First-principles data

triclinic manganese hexafluorotitanate (P-1, triclinic), (010)-plane biaxial strain: -1% by r²SCAN → largest on-site spin moment 4.383 μ_B, E_strain 0.454 meV/atom, average in-plane stress (tensile positive) -0.550 GPa
monoclinic Ag2SeSiTe3Zn (Cm, monoclinic) by PET-MAD-S 1.6+D3(BJ) (machine-learned potential) (remark: without LO-TO splitting) → highest-frequency Γ mode without LO–TO splitting 367 cm-1
rhombohedral BaIrLa2 (R-3m, rhombohedral), (0001) biaxial strain, ε_∥ = +1%, ε_⊥ = 0 by r²SCAN → N(E) within ~0.2 eV of E_F 0.871 states/eV per atom, Fermi-surface average of v_F 3.076 10⁵ m/s, E_strain 1.592 meV/atom, average in-plane stress (tensile positive) 0.655 GPa
orthorhombic Nb6Ta5W (Immm, orthorhombic) by HSE06 → N(E) within ~0.4 eV of E_F 1.049 states/eV per atom